Computed values

Q: What does r2SCAN molecular dynamics give for the recoil ejection of Cu from the surface of clean Cu(100) + 1.0 Cl/nm² (kick along the outward normal to the Cu atom, which has 8 Cu-Cu and 1 Cu-Cl bonds to the surface and lies 1.67 Å below the highest atom, 1.01 nm² cell at 0 K) (remark: not checked against measurements)?
A: The estimated outward kinetic energy of the ejected Cu atom after a recoil of 5.337 eV is 0.07 eV, the estimated outward kinetic energy of the ejected Cu atom after a recoil of 5.631 eV is 0.37 eV and the estimated outward kinetic energy of the ejected Cu atom after a recoil of 6.438 eV is 1.21 eV.